| Crystal | System | Functional | Remark | Result |
|---|---|---|---|---|
| pristine Ru(0001) | reaction CoCp(CO)2 → C7H4CoO2* + H* (by C-H scission; CoCp(CO)2 = dicarbonyl(cyclopentadienyl)cobalt), 1.01 nm² supercell, gas pressure 10 Pa | transition-state theory on r2SCAN+rVV10 | this method missed its lab check on sticking probabilities; a lower path may exist; with estimated vibrations | log10 of the prefactor of the reaction from the adsorbed state in s⁻¹ (250 °C) 13.9; log10 of the rate constant of the reaction from the adsorbed state in s⁻¹ (250 °C) 7.8 |
| gas-phase dissociative electron attachment e⁻ + BMe2(NHtBu) → BMe2⁻ + NHtBu | - | r2SCAN-D4//ωB97X-D3(BJ) | not checked against measurements | thermochemical threshold energy at 0 K 5.28 eV |